KRb3Cl4F4 (space group Amm2, #38), +3.6% [001]/[100] shear strain
functional: MACE-MPA-0 (machine-learned potential)
total energy per atom referenced to zero strain: 0.138 meV/atom
shearing stress: 0.048 GPa

Sr3Ti2SnO9 (space group P-3m1, #164), -1.2% uniaxial strain parallel to [11-20]
functional: DFT-PBEsol
total energy per atom referenced to zero strain: 1.445 meV/atom
applied uniaxial stress (σ > 0 for tension): -3.144 GPa

In4AlPAs4 (space group Imm2, #44), under uniaxial strain of +3% in the [100] direction, other dimensions fixed
functional: SOGGA11
total energy per atom referenced to zero strain: 6.703 meV/atom
applied uniaxial stress (σ > 0 for tension): 2.719 GPa

GaAl4P5 (space group I-4, #82), biaxially strained by +0.5% in the (110) plane
functional: PET-MAD-S 1.6 (machine-learned potential)
total energy per atom referenced to zero strain: 0.444 meV/atom
mean in-plane stress σ_∥ (positive = tensile): 0.715 GPa

Pt8NiPd (space group P4/m, #83), biaxially strained by +1.6% in the (001) plane
functional: EAM (force field)
total energy per atom referenced to zero strain: 5.249 meV/atom
mean in-plane stress σ_∥ (positive = tensile): 3.462 GPa

InGa3P4 (space group P3m1), -3.6% biaxial strain in the (10-10) plane
functional: r2SCAN+D3(BJ)
total energy per atom referenced to zero strain: 32.98 meV/atom
mean in-plane stress σ_∥ (positive = tensile): -7.143 GPa

Pb2SnSTe2 (space group P3m1, #156), biaxially strained by -0.8% in the (0001) plane
functional: vdW-DF3-opt2
total energy per atom referenced to zero strain: 0.899 meV/atom
mean in-plane stress σ_∥ (positive = tensile): -0.561 GPa

Ag8SF6 (space group R-3, #148), biaxially strained by +1.5% in the (10-10) plane
functional: DFT (r2SCAN)
total energy per atom referenced to zero strain: 0.696 meV/atom
mean in-plane stress σ_∥ (positive = tensile): 0.472 GPa

CdGaSbTe (space group R3m, #160), biaxially strained by +2.25% in the (0001) plane
functional: DFT-PBEsol
total energy per atom referenced to zero strain: 7.821 meV/atom
mean in-plane stress σ_∥ (positive = tensile): 1.821 GPa

Cs2LiInCl6 (space group P-3m1, #164), +0.75% uniaxial strain parallel to [1-100]
functional: r2SCAN+D3(BJ)-ATM
total energy per atom referenced to zero strain: 0.139 meV/atom
applied uniaxial stress (σ > 0 for tension): 0.208 GPa

SrPt2Zn3 (space group P6/mmm), +2.25% shear strain between [11-20] and [1-100]
functional: PET-MAD-S 1.6 (machine-learned potential)
total energy per atom referenced to zero strain: 1.174 meV/atom
shearing stress: 0.881 GPa

Ga2Al3P3As2 (space group R3m, #160), (0001) in-plane biaxial strain of +1%, no out-of-plane cell relaxation
functional: DFT-PBEsol
total energy per atom referenced to zero strain: 2.576 meV/atom
mean in-plane stress σ_∥ (positive = tensile): 1.898 GPa

K2NaBi (space group P63/mmc), -3% biaxial strain in the (0001) plane, other dimensions held
functional: r2SCAN-L
total energy per atom referenced to zero strain: 10.42 meV/atom
mean in-plane stress σ_∥ (positive = tensile): -1.310 GPa

Sc4Se3SCl4 (space group Fmm2, #42), biaxially strained by -1% in the (001) plane
functional: rVV10
total energy per atom referenced to zero strain: 1.952 meV/atom
mean in-plane stress σ_∥ (positive = tensile): -1.293 GPa

Pb2MgSSe2 (space group Imm2, #44), +1.5% uniaxial strain parallel to [100]
functional: TM
total energy per atom referenced to zero strain: 1.163 meV/atom
applied uniaxial stress (σ > 0 for tension): 1.011 GPa

GaAl6BN8 (space group P-4m2, #115), biaxially strained by +2% in the (001) plane
functional: TM
total energy per atom referenced to zero strain: 6.896 meV/atom
mean in-plane stress σ_∥ (positive = tensile): 5.502 GPa

Mg2Cd2HgSeTe4 (space group Cm, #8), biaxially strained by -1% in the (010) plane
functional: SCAN+rVV10
total energy per atom referenced to zero strain: 1.706 meV/atom
mean in-plane stress σ_∥ (positive = tensile): -0.752 GPa

TaWGeSi3 (space group P4mm, #99), biaxially strained by +1.6% in the (100) plane
functional: PET-MAD-S 1.6 (machine-learned potential)
total energy per atom referenced to zero strain: 9.082 meV/atom
mean in-plane stress σ_∥ (positive = tensile): 6.178 GPa

Al2PSb (space group Pmc21, #26), +2.4% uniaxial strain parallel to [001]
functional: DFT (LDA)
total energy per atom referenced to zero strain: 5.408 meV/atom
applied uniaxial stress (σ > 0 for tension): 3.011 GPa

BeCdSi2As4 (space group I-4, #82), -1.5% uniaxial strain parallel to [001]
functional: DFT (r2SCAN)
total energy per atom referenced to zero strain: 1.228 meV/atom
applied uniaxial stress (σ > 0 for tension): -1.210 GPa

tetragonal YNbO4 (space group I41/a), +2.4% biaxial strain in the (001) plane, other dimensions held
functional: DFT-PBEsol
total energy per atom referenced to zero strain: 15.54 meV/atom
mean in-plane stress σ_∥ (positive = tensile): 7.993 GPa

K2NiF4-type barium orthostannate, +2% uniaxial strain parallel to [110]
functional: DFT-PBEsol
total energy per atom referenced to zero strain: 2.926 meV/atom
applied uniaxial stress (σ > 0 for tension): 2.862 GPa

gadolinium pyrosilicate (Gd2Si2O7) (space group C2/m, #12), biaxially strained by +1.5% in the (100) plane
functional: rigid-ion Morse (force field)
total energy per atom referenced to zero strain: 3.691 meV/atom
mean in-plane stress σ_∥ (positive = tensile): 2.856 GPa

rhombohedral antimony telluride, +2.4% [1-100]/[11-20] shear strain
functional: r2SCAN+D3(BJ)
total energy per atom referenced to zero strain: 1.698 meV/atom
shearing stress: 0.693 GPa